formula, case, theory, remark, stable charge across the gap of amorphous InGa3Zn2O8 [e]
Ga on Al's site near the interface of amorphous Al2O3 on amorphous InGa3Zn2O8, "0.2 Å into the amorphous InGa3Zn2O8 from interface 1, at a site bonded to 5 O", HISS, one site in one model; shallow levels aren't counted, 0.00